Relaxed structures from a DFT study of an O vacancy near the interface of amorphous SiO2 on β-Ga2O3(-201)

They can include metastable forms and reference structures, such as a clean host or a free molecule. Learned potentials proposed many of the starting structures, and made any amorphous part.

A reaction's end (FGa60HO155Si33), relaxed in HSE06:
250
Lattice="10.5862 0 0 0.3246 10.5813 0 0 0 27.0751" pbc="T T T"
Ga 4.112 6.858 0.311
Ga 8.003 0.604 0.388
Ga 10.271 2.902 0.659
Ga 1.767 4.777 0.697
O 9.791 1.119 0.848
O 3.519 5.186 0.834
O 5.829 7.192 0.927
O 8.054 9.413 0.925
O 1.437 3.039 1.112
O 8.99 6.553 1.06
O 2.107 0.341 1.194
Ga 6.385 8.853 1.35
O 10.789 8.893 1.279
O 6.951 1.657 1.417
O 3.039 8.02 1.382
O 4.131 2.399 1.49
O 6.302 4.492 1.48
O 5.148 10.13 1.531
O 9.079 3.872 1.591
O 0.845 5.987 1.703
Ga 4.564 4.107 2.221
Ga 0.157 0.089 2.287
Ga 5.327 1.231 2.347
Ga 7.449 3.249 2.314
Ga 6.585 6.119 2.349
Ga 9.043 8.473 2.289
Ga 2.486 2.11 2.403
Ga 1.493 7.56 2.434
Ga 3.532 9.63 2.413
Ga 9.7 5.476 2.548
O 7.207 8.015 2.993
O 0.795 1.541 3.302
O 1.718 9.332 3.333
O 9.534 10.067 3.27
O 2.978 3.702 3.39
O 5.076 5.696 3.393
O 10.043 7.298 3.427
O 3.488 0.761 3.465
O 5.792 2.885 3.469
O 7.96 5.335 3.462
O 6.376 0.11 3.643
O 8.543 2.284 3.662
O 0.14 4.389 3.742
O 4.545 8.553 3.675
O 2.328 6.55 3.795
Ga 8.042 0.615 4.18
Ga 10.237 2.693 4.206
Ga 1.85 4.834 4.241
Ga 4.049 6.892 4.272
Ga 6.196 9.062 4.27
Ga 1.552 9.428 5.232
Ga 3.421 0.942 5.311
Ga 5.606 3.082 5.277
Ga 7.783 5.231 5.305
Ga 9.944 7.327 5.296
O 3.227 9.844 5.848
O 5.104 1.409 5.878
O 7.294 3.558 5.869
O 9.472 5.656 5.896
O 1.037 7.778 5.855
O 0.065 0.04 6.022
O 6.592 6.418 6.037
O 8.736 8.514 6.008
O 7.902 0.719 6.056
O 2.27 2.144 6.095
O 10.106 2.813 6.077
O 4.451 4.254 6.095
O 1.691 4.919 6.104
O 3.859 7.033 6.113
O 6.024 9.168 6.09
Ga 9.397 10.046 7.042
Ga 6.1 0.368 7.135
Ga 0.706 1.565 7.089
Ga 8.308 2.465 7.08
Ga 2.904 3.674 7.125
Ga 10.516 4.55 7.111
Ga 5.061 5.795 7.107
Ga 2.089 6.673 7.088
Ga 7.205 7.93 7.11
Ga 4.238 8.808 7.127
O 9.501 1.228 8.093
O 3.279 5.42 8.125
O 0.54 6.093 8.122
O 5.449 7.557 8.099
O 2.684 8.21 8.106
O 7.615 9.687 8.088
O 4.854 10.366 8.117
O 6.778 1.888 8.169
O 1.107 3.323 8.163
O 8.955 3.96 8.165
O 1.705 0.494 8.33
O 6.104 4.728 8.33
O 8.253 6.823 8.301
O 10.414 8.96 8.257
O 3.927 2.621 8.39
Ga 9.943 7.286 8.832
Ga 7.782 5.155 8.913
Ga 1.515 9.398 8.862
Ga 3.379 0.954 8.978
Ga 5.605 3.073 8.976
Ga 9.353 1.341 9.935
Ga 0.956 3.427 10.039
Ga 3.132 5.527 9.977
Ga 5.274 7.674 9.961
Ga 7.429 9.826 9.957
O 6.993 8.098 10.41
O 9.151 10.253 10.41
O 4.822 5.974 10.475
O 0.416 1.776 10.583
O 2.632 3.884 10.618
O 9.825 7.306 10.686
O 4.191 8.918 10.689
O 1.317 9.416 10.696
O 5.98 0.372 10.827
O 3.146 1.148 10.791
O 5.631 3.248 10.833
O 7.669 5.204 10.787
O 2.036 6.77 10.771
O 10.365 4.577 10.937
O 8.322 2.294 11.267
Ga 7.978 7.04 11.61
Ga 10.222 9.174 11.609
Ga 0.501 6.185 11.687
Ga 2.702 8.372 11.742
Ga 5.731 4.929 11.811
Ga 1.488 0.705 11.91
Ga 6.419 1.848 11.987
Ga 3.536 2.804 12.021
Ga 8.774 4.141 11.987
Ga 4.664 10.457 11.955
O 8.646 8.651 12.461
O 10.377 0.175 12.639
O 6.366 6.478 12.633
O 2.938 10.006 12.684
O 4.753 1.592 12.782
O 4.191 4.425 12.839
O 0.681 7.858 12.833
Ga 9.119 1.415 12.921
O 1.922 2.314 12.93
O 1.416 5.163 13.019
O 8.951 5.946 12.951
O 3.649 7.287 13.013
O 6.97 3.672 13.196
O 5.698 9.38 13.181
O 7.479 0.751 13.34
O 9.684 3.104 13.347
Ga 7.476 9.521 13.53
Ga 3.087 5.689 13.594
Ga 0.837 3.546 13.738
Ga 5.382 7.646 13.72
Si 8.387 6.572 14.418
Si 0.527 7.878 14.462
O 7.377 7.859 14.523
Si 6.97 3.865 14.848
O 9.756 7.205 15.044
O 0.805 9.376 14.954
O 1.645 6.871 15.059
O 7.762 5.262 15.169
O 0.733 4.199 15.446
O 4.836 7.268 15.411
O 5.473 3.968 15.506
O 9.199 0.397 15.648
O 7.65 2.578 15.584
O 3.121 5.168 15.652
Si 1.479 5.511 15.95
Si 0.433 10.448 16.094
O 1.112 1.139 16.245
O 3.199 2.789 16.4
Si 4.146 4.09 16.398
Si 8.121 1.32 16.476
Si 4.848 8.059 16.77
O 3.862 9.371 16.848
O 6.865 0.446 17.025
O 6.36 8.557 17.154
Si 2.061 2.014 17.252
O 0.896 5.969 17.36
O 0.457 9.586 17.45
O 9.033 1.75 17.735
O 4.434 4.568 17.923
O 4.272 7.15 17.997
Si 6.696 9.849 18.052
O 2.944 1.063 18.187
O 8.235 4.153 18.212
O 1.217 2.963 18.257
Si 3.741 10.125 18.285
Si 10.68 6.301 18.729
O 9.062 6.516 18.7
Si 4.843 5.889 18.804
O 6.449 6.037 18.826
O 5.286 10.165 18.838
Si 8.748 2.788 18.939
Si 0.935 9.22 18.945
Si 7.906 5.453 19.113
O 2.52 9.461 19.144
O 7.889 9.551 19.119
O 0.7 7.669 19.293
O 7.356 2.221 19.632
Si 0.417 3.42 19.62
O 0.362 5.045 19.686
O 10.476 10.099 19.851
O 4.256 5.906 20.308
Si 8.946 9.772 20.32
O 7.937 4.926 20.652
O 1.281 3.093 20.939
Si 6.941 1.579 21.061
O 8.073 0.421 21.234
O 5.474 0.918 21.202
O 9.08 8.536 21.349
O 3.315 10.228 21.684
Si 4.346 5.574 21.908
H 9.269 1.319 21.987
O 3.438 2.255 21.994
Si 7.276 4.354 22.027
Si 4.102 0.811 22.08
F 9.844 2.049 22.106
O 7.222 2.736 22.138
O 5.719 4.749 22.108
Si 2.249 3.311 22.213
O 2.992 4.751 22.266
O 0.892 8.753 22.524
Si 9.84 8.63 22.788
Si 2.18 9.735 22.8
O 4.474 6.836 22.919
O 8.236 4.916 23.184
O 1.226 0.53 23.312
O 9.338 9.998 23.52
O 4.506 0.542 23.624
O 1.46 3.059 23.632
O 9.319 7.33 23.591
O 3.088 9.147 23.99
Si 8.255 6.215 24.145
O 6.718 6.635 24.252
Si 0.957 1.7 24.364
Si 5.211 7.194 24.352
O 5.554 8.783 24.535
Si 4.414 9.897 24.583
O 9.994 1.548 24.822
Si 9.033 0.22 24.929
O 8.719 5.812 25.62
O 4.294 6.745 25.584
O 7.705 0.724 25.663
O 1.763 1.449 25.769
O 9.891 9.646 25.944
O 4.107 10.434 26.08
O 0.266 7.221 26.323
O 1.79 9.411 26.301
Si 2.294 0.178 26.638
O 10.713 4.639 26.721
Si 0.39 8.774 26.707
Si 9.8 6.046 26.776

A reaction's end (FGa60HO155Si33), relaxed in HSE06:
250
Lattice="10.5862 0 0 0.3246 10.5813 0 0 0 27.0751" pbc="T T T"
Ga 4.107 6.879 0.288
Ga 7.994 0.635 0.368
Ga 10.267 2.932 0.654
Ga 1.762 4.803 0.69
O 9.782 1.15 0.83
O 3.514 5.21 0.819
O 5.822 7.215 0.912
O 8.043 9.443 0.906
O 8.967 6.562 1.047
O 1.433 3.065 1.109
O 2.047 0.37 1.216
Ga 6.377 8.876 1.333
O 10.745 8.925 1.264
O 6.943 1.676 1.412
O 3.035 8.044 1.368
O 4.117 2.414 1.487
O 6.294 4.508 1.468
O 5.139 10.148 1.539
O 9.072 3.895 1.584
O 0.833 6.02 1.683
Ga 4.558 4.126 2.211
Ga 0.152 0.118 2.273
Ga 5.321 1.25 2.341
Ga 7.442 3.268 2.305
Ga 6.582 6.137 2.331
Ga 9.033 8.506 2.286
Ga 2.474 2.134 2.409
Ga 1.49 7.581 2.419
Ga 3.526 9.644 2.416
Ga 9.69 5.502 2.537
O 7.202 8.038 2.976
O 0.784 1.566 3.301
O 1.709 9.341 3.324
O 9.529 10.096 3.262
O 2.974 3.725 3.383
O 5.073 5.714 3.377
O 10.032 7.319 3.416
O 3.477 0.776 3.461
O 5.785 2.902 3.461
O 7.952 5.352 3.452
O 6.371 0.13 3.641
O 8.534 2.308 3.656
O 0.135 4.413 3.728
O 4.54 8.567 3.672
O 2.324 6.566 3.78
Ga 8.036 0.638 4.173
Ga 10.228 2.719 4.198
Ga 1.844 4.853 4.234
Ga 4.046 6.903 4.263
Ga 6.193 9.079 4.259
Ga 1.555 9.43 5.224
Ga 3.425 0.944 5.309
Ga 5.608 3.086 5.271
Ga 7.785 5.235 5.295
Ga 9.946 7.331 5.286
O 1.04 7.779 5.846
O 3.23 9.845 5.841
O 5.109 1.411 5.872
O 7.296 3.561 5.862
O 9.475 5.659 5.885
O 0.07 0.043 6.015
O 7.906 0.725 6.05
O 6.596 6.42 6.031
O 8.741 8.518 6
O 2.275 2.148 6.088
O 10.109 2.82 6.069
O 4.454 4.258 6.086
O 1.694 4.924 6.096
O 3.863 7.035 6.104
O 6.031 9.17 6.081
Ga 9.403 10.047 7.03
Ga 6.107 0.369 7.129
Ga 0.712 1.568 7.078
Ga 8.312 2.468 7.074
Ga 2.909 3.676 7.116
Ga 10.52 4.553 7.104
Ga 5.066 5.796 7.098
Ga 2.094 6.674 7.081
Ga 7.212 7.93 7.1
Ga 4.245 8.807 7.119
O 9.508 1.227 8.083
O 3.286 5.42 8.116
O 0.546 6.093 8.112
O 5.458 7.555 8.091
O 2.691 8.211 8.097
O 7.624 9.686 8.081
O 4.861 10.366 8.105
O 6.784 1.888 8.162
O 1.114 3.322 8.154
O 8.961 3.961 8.154
O 10.422 8.961 8.248
O 1.712 0.496 8.321
O 6.111 4.727 8.322
O 8.262 6.824 8.292
O 3.935 2.62 8.379
Ga 9.953 7.287 8.823
Ga 7.79 5.155 8.902
Ga 1.524 9.399 8.851
Ga 3.388 0.953 8.966
Ga 5.612 3.072 8.968
Ga 9.37 1.324 9.924
Ga 0.973 3.414 10.03
Ga 3.146 5.514 9.97
Ga 5.292 7.658 9.954
Ga 7.451 9.807 9.952
O 7.013 8.08 10.405
O 9.173 10.236 10.407
O 4.838 5.958 10.468
O 0.431 1.762 10.577
O 2.652 3.868 10.607
O 9.847 7.301 10.678
O 4.213 8.906 10.679
O 1.337 9.411 10.687
O 6.004 0.349 10.828
O 3.171 1.133 10.781
O 5.641 3.231 10.827
O 7.686 5.192 10.776
O 2.048 6.758 10.755
O 10.377 4.564 10.918
O 8.334 2.271 11.253
Ga 7.997 7.025 11.606
Ga 10.245 9.157 11.608
Ga 0.514 6.17 11.676
Ga 2.721 8.355 11.728
Ga 5.749 4.912 11.805
Ga 1.514 0.68 11.893
Ga 6.444 1.827 11.978
Ga 3.565 2.783 12.007
Ga 8.79 4.125 11.972
Ga 4.692 10.433 11.952
O 8.67 8.63 12.459
O 10.406 0.153 12.638
O 6.392 6.456 12.627
O 2.965 9.986 12.675
O 4.782 1.571 12.776
O 4.212 4.405 12.838
O 0.73 7.846 12.83
Ga 9.143 1.393 12.897
O 1.953 2.283 12.912
O 8.998 5.938 12.93
O 1.439 5.132 12.987
O 3.679 7.262 12.978
O 7.012 3.664 13.172
O 5.723 9.349 13.187
O 7.517 0.716 13.342
O 9.707 3.083 13.32
Ga 7.499 9.487 13.537
Ga 3.101 5.676 13.574
Ga 0.862 3.514 13.7
Ga 5.403 7.613 13.716
Si 8.454 6.552 14.411
O 7.415 7.816 14.527
Si 0.604 7.853 14.463
Si 7.042 3.844 14.828
O 1.71 6.793 15.024
O 9.82 7.198 15.032
O 0.884 9.354 14.963
O 7.878 5.215 15.151
O 0.773 4.13 15.415
O 4.793 7.214 15.383
O 7.67 2.504 15.519
O 5.57 4.02 15.505
O 3.155 5.057 15.698
O 9.316 0.405 15.763
Si 1.529 5.43 15.933
Si 0.546 10.405 16.143
O 1.223 1.109 16.318
O 3.488 2.616 16.372
Si 4.254 4.041 16.42
Si 8.097 1.252 16.451
Si 4.796 7.984 16.757
O 6.851 0.292 16.882
O 3.847 9.322 16.86
O 6.32 8.437 17.129
Si 2.29 1.952 17.234
O 0.902 5.933 17.304
O 0.585 9.47 17.447
O 8.731 1.798 17.826
O 4.519 4.539 17.951
O 4.165 7.083 17.971
Si 6.708 9.741 17.989
O 1.687 3.161 18.149
O 7.73 4.172 18.184
O 2.966 0.956 18.283
Si 3.763 10.009 18.337
O 9.004 6.428 18.537
Si 10.607 6.169 18.635
O 5.327 10.053 18.839
Si 8.034 2.761 18.909
Si 4.784 5.89 18.851
O 6.358 6.232 18.968
Si 0.975 9.053 18.959
O 7.948 9.462 18.999
Si 7.782 5.516 19.089
O 2.564 9.294 19.195
O 0.671 7.491 19.286
O 10.696 4.772 19.441
O 6.646 2.132 19.504
Si 0.977 3.422 19.579
F 0.221 2.068 19.848
O 10.515 9.946 19.82
H 8.92 2.929 20.029
Si 8.952 9.781 20.235
O 4.163 5.854 20.358
O 7.957 5.061 20.633
O 1.773 3.676 20.926
O 8.09 0.533 20.956
Si 6.833 1.54 21.018
O 8.993 8.598 21.343
O 5.491 0.75 21.427
O 3.291 10.235 21.745
O 7.277 2.767 21.98
Si 7.336 4.39 21.976
Si 4.438 5.661 21.97
O 3.506 2.272 22.055
O 5.804 4.834 22.107
Si 4.078 0.79 22.197
Si 2.46 3.446 22.355
O 0.837 8.789 22.535
O 3.239 4.818 22.657
Si 9.774 8.688 22.765
Si 2.13 9.751 22.831
O 4.585 6.996 22.873
O 8.274 4.923 23.169
O 1.168 0.571 23.278
O 9.251 10.053 23.485
O 1.458 3.086 23.602
O 9.305 7.369 23.575
O 4.378 0.601 23.77
O 3.02 9.169 24.046
Si 8.27 6.231 24.126
Si 0.935 1.733 24.345
O 6.747 6.687 24.262
Si 5.248 7.259 24.36
O 5.534 8.848 24.607
O 9.949 1.625 24.723
Si 4.343 9.907 24.67
Si 8.988 0.29 24.878
O 7.686 0.803 25.65
O 8.721 5.802 25.597
O 4.305 6.763 25.558
O 1.706 1.46 25.762
O 9.868 9.721 25.901
O 4.047 10.429 26.169
O 10.794 7.265 26.301
O 1.737 9.436 26.317
Si 2.226 0.201 26.664
O 10.713 4.665 26.712
Si 0.323 8.815 26.689
Si 9.782 6.063 26.764
